DFT results

| Compound | System | Theory | Pairing energy (C(Si)^0 + Ni(i)^0 ⇌ (C(Si)–Ni(i))^0, energy released on pairing) [eV] |
|---|---|---|---|
| Si | complex of a substitutional C atom and the Ni interstitial | r²SCAN | 0.14 |